PBE gives ZnPbSeTe (#156) an electron effective mass of 0.40 mₑ.

MACE-MPA-0 (machine-learned potential) predicts that GaInSiGeO7 (#1) has a Voigt–Reuss–Hill shear modulus of 55.39 GPa and an isotropic Young's modulus in the Voigt–Reuss–Hill (VRH) scheme of 146.0 GPa.

MACE-MPA-0 (machine-learned potential) predicts that TiCu (P-6m2) (remark: without LO-TO splitting) has an ω_max(Γ) of 226 cm⁻¹.

r2SCAN gives Pb2MgSn2Te5 (P4mm) a V/N of 31.6 Å^3/atom.

PBE gives ScTiC2 (#166) ([0001] axis strained uniaxially by +1%) a V/N of 11.5 Å^3/atom.

PBE predicts that Ge7Sn (#156) has a unit-cell parameter a of 4.154 Å, a c lattice constant of 13.61 Å, a ρ of 5.121 g/cm^3, a mean nearest-neighbor separation of 2.517 Å, a minimum first-shell coordination distance d_min of Sn of 2.607 Å and a distance from tin to the furthest atom in its first coordination sphere of 2.692 Å.

PET-MAD-S 1.6 (machine-learned potential) gives Na2TiCrO6 (#123) a Voigt–Reuss–Hill shear modulus of 101.1 GPa, an isotropic Young's modulus in the Voigt–Reuss–Hill (VRH) scheme of 254.9 GPa, an elastic constant C11 of 367.4 GPa, an elastic constant C12 of 100.7 GPa, an elastic constant C13 of 79.40 GPa and an elastic constant C33 of 346.1 GPa.

HSE06 gives WZrSe3Te (P3m1) a calculated band gap Eg of 0.00 eV.

PBE gives PbSiGe2 (#156) a density of electronic states g(E) within roughly 0.4 eV on either side of the Fermi level of 0.179 states/eV per atom.

LDA gives a sheet of GeSb2SeTe3 (remark: doubtful) an electron affinity (EA) of 5.03 eV.

PBE predicts that CuGaW2O8 (#3) (ε = -3.6% along [001], all other strain components zero) has a calculated Eg^dir of 0.784 eV.

PBE predicts that Cu2Co3 (P-3m1) has a total magnetic moment per atom of 1.01 Bohr magnetons per atom.